Compound  Symmetry  System  Functional  Remark  Defect formation energy [eV]
SnGeSiN4  Cm  neutral Ge vacancy (6-fold site), 28-atom cell, from the pure elements  TPSS  doubtful: it includes the strain energy of another functional's geometry  6.50
Al1 Bi1 Fe2 O6  R3  neutral vacant Bi site, vs. pure elements, 40 atoms/cell  AM05  doubtful: it includes the strain energy of another functional's geometry  2.47
Ga3Al3As5Sb  P3m1  neutral As vacancy (site 2 of 5), 48-atom cell, from the pure elements  DFT-PBEsol  -  3.56
ZnO  P42/mnm  neutral Cu interstitial, 32-atom cell, from the pure elements  DFT-PBEsol  -  2.40
O9 Pb3 Ti2 Zr1  Cmm2  neutral vacant O site (next to 2 Ti), vs. pure elements, 30 atoms/cell  DFT-PBE  -  4.66
C5 Ge1 Si6  P1  neutral antisite Ge on the C sublattice (site 2 of 5), vs. pure elements, 24 atoms/cell  DFT-PBE  doubtful  3.93
Ta6C2N  P312  neutral C vacancy (site 1 of 2), 27-atom cell, from the pure elements  PET-OMAD-S (machine-learned potential)  -  2.40
Al1 As2 Ga4 Sb3  R3m  neutral vacant As site (next to 1 Al and 3 Ga), vs. pure elements, 30 atoms/cell  DFT-PBE  -  2.74
Nb1 Se8 Ta1 W2  Pmm2  neutral O at an interstitial site, vs. pure elements, 24 atoms/cell  rSCAN  doubtful: it includes the strain energy of another functional's geometry  -1.06
In3GaSe3S  P3m1  neutral Ga interstitial, 32-atom cell, from the pure elements  PBEsol+D3  doubtful: it includes the strain energy of another functional's geometry  1.00
Pt3 S2 Se4  P3m1  neutral vacant S site (site 1 of 2), vs. pure elements, 36 atoms/cell  MACE-MPA-0 (machine-learned potential)  doubtful: it includes the strain energy of another functional's geometry  1.03
C2 Ge1 Si2 Sn1  P3m1  neutral vacant Si site (4-fold site), vs. pure elements, 24 atoms/cell  DFT-r2SCAN  -  1.40
rock-salt CsF  Fm-3m  neutral H interstitial, 32-atom cell, F-rich  PBEsol+D3(BJ)  doubtful: it includes the strain energy of another functional's geometry  3.00
Mg4SnPbO8  F-43m  neutral Mg vacancy, 28-atom cell, from the pure elements  DFT-PBE  -  8.95
In2 N6 Sc3 Y1  Pmm2  neutral antisite Sc on the In sublattice (site 2 of 2), vs. pure elements, 24 atoms/cell  DFT-PBEsol  -  -4.56
C1 Ge1 Si2  P3m1  neutral antisite Si on the Ge sublattice (site 1 of 3), vs. pure elements, 36 atoms/cell  DFT-PBEsol  doubtful: it includes the strain energy of another functional's geometry  -0.24
Pt1 S1 Se1  P2_1/m  neutral vacant Pt site, vs. pure elements, 24 atoms/cell  PET-OMAD-S (machine-learned potential)  doubtful: it includes the strain energy of another functional's geometry  2.74
As1 In3 P2  P3m1  neutral vacant In site (site 4 of 6), vs. pure elements, 36 atoms/cell  DFT (LDA)  doubtful  3.89
As2 Ga3 In1 Sb2  P3m1  neutral vacant Ga site (site 2 of 3), (0001) biaxial strain ε = +1.6%, 32-atom cell, relative to the pure elements  DFT-PBE  -  2.16
Al2 As3 Ga3 P2  Cm  neutral vacant As site (next to 4 Ga), vs. pure elements, 30 atoms/cell  DFT-PBEsol  -  3.14
delta′-niobium mononitride  -  neutral vacant Nb site, 36-atom supercell, Nb-rich conditions  DFT-PBEsol  -  2.36
S1 Se5 Sn3  -  neutral vacant Se site (site 2 of 5) in a sheet, vs. pure elements, 27 atoms/cell  DFT-PBE  doubtful: it includes the strain energy of another functional's geometry  1.39
CsCl-type ruthenium aluminide  -  neutral vacant Ru site, 32-atom supercell, Al-rich conditions  DFT-r2SCAN  -  0.25
TeSe2  P43212  neutral Te-on-Se antisite, 24-atom cell, Se-rich  DFT-PBEsol  doubtful: it includes the strain energy of another functional's geometry  -0.39
Zr2Pt3S3Se7  P3m1  neutral Pt vacancy (site 1 of 3), 45-atom cell, from the pure elements  PBE+D3(BJ)  -  3.66
Ge2 Hf1 O8 Zr1  I-4  neutral native O interstitial, vs. pure elements, 24 atoms/cell  DFT-r2SCAN  doubtful: it includes the strain energy of another functional's geometry  2.16
Cu1 O2 Sn1  Pm  neutral vacant Cu site (site 2 of 3), vs. pure elements, 24 atoms/cell  DFT-PBE  -  1.03
rhombohedral Sb2Se3  R-3m  neutral Sb vacancy, 35-atom cell, Se-rich  PBE+D3(BJ)  -  1.17
rock-salt lead(II) selenide  -  neutral F at an interstitial site, 32-atom supercell, Pb-rich conditions  revTPSS  doubtful: it includes the strain energy of another functional's geometry  -1.97
Zr2AlC MAX phase  P6_3/mmc  neutral vacant Zr site, vs. pure elements, 32 atoms/cell  PET-OMat-S (machine-learned potential)  -  4.92
Hf3 N5 Ti2  R-3m  neutral vacant N site (site 1 of 3), vs. pure elements, 40 atoms/cell  r²SCAN+SOC  doubtful: it includes the strain energy of another functional's geometry  3.30
MgZn5O6  R3  neutral O vacancy (site 1 of 4), 24-atom cell, from the pure elements  SevenNet-0 (machine-learned potential)  -  5.01